{"compound": "rhombohedral indium gallium zinc oxide", "space_group": "R3m", "system": "Ag_Zn, ordered structure, +1 charge state", "method": "GGA-PBEsol", "remark": "its small supercell probably lowers the symmetry", "d_NN(Ag–O) [Å]": 2.00, "radial force constant of the shortest Ag–O pair [eV/Å²]": 10.7, "separation of silver from its 2nd nearest neighbouring oxygen atom [Å]": 2.04, "radial Ag–O force constant k_r (2nd closest neighbouring O atom) [eV/Å²]": 8.2, "d(Ag–O) for the 3rd–4th nearest O atoms [Å]": 2.16, "k_stretch(Ag–O) for the 3rd–4th nearest O [eV/Å²]": 3.7}